Computed values

We ran DFT-r2SCAN on CsI2Cl (R3m) and found that its magnetization M is 0.0 Bohr magnetons per atom.